Simulation summary

formula	symmetry	system	theory	remark	luminescence band width at 0 K for capture of a hole by the defect with charge -1 [eV]
monoclinic hafnium oxide	No. 14	Re atom occupying a Hf lattice site, total magnetization (μB): 3 for q = 0, 2 for q = -1	r²SCAN	the host also self-traps holes; such values missed their lab check	0.50